optB88-vdW//rev-vdW-DF2 gives *CHOH → *HCO + *H on Mo<sub>5</sub>Si<sub>3</sub>(110) (Si-terminated) (remark: not checked against measurements) a ΔE<sub>r</sub> (each adsorbed species calculated separately) of -0.76 eV.
r2SCAN on r2SCAN+rVV10 geometries predicts that intact adsorbed BCl3 on fluorinated m-HfO<sub>2</sub>(001) with 7.6 bridging F/nm² (adsorption density 0.95 nm⁻²) (remark: one of several forms of this termination; the surface is metastable, as it has a lower form; partly dissociated, with a bond stretched by over 18%) has a change in the vacuum energy level from the adsorbate-free to the adsorbate-covered surface of 0.86 eV.
r2SCAN+rVV10 gives vacancy-compensated Ga-doped Pca2₁ ZrO<sub>2</sub>, Ga on 6.25% of cation sites and vacancies on 1.56% of O sites ((001) film, -3% biaxial strain, Zr<sub>30</sub>Ga<sub>2</sub>O<sub>63</sub> SQS cell, homogeneous polarization switching with polar and spacer layers interchanged) a volume per cation site at the transition state of 32.39 Å^3 and a calculated bandgap energy (at the transition state) of 3.94 eV.
r2SCAN meta-GGA predicts that an extra Sr atom in organosilicate glass (SiCOH) with one methyl group to three Si (for q = 0, averaged over cells with only the lowest-energy site of each counted) (remark: not checked against measurements; the glass is a bond-switching model) has a solution energy relative to bulk Sr of -0.32 eV and a solution energy (atomic Sr reference) of -2.15 eV.